Simulation summary

Formula, Space group, System, Method, Remark, Formation energy [eV]
SrY2Te4, "P2/m, #10", "point defect H_i^{×}, 28 atoms per supercell, pure elements as reference", DFT (LDA), doubtful: it includes the strain energy of another functional's geometry, 1.18
NaO2Br, "P2_1/c, #14", "point defect O_i^{×}, 32 atoms per supercell, pure elements as reference", DFT (LDA), doubtful: it includes the strain energy of another functional's geometry, -0.84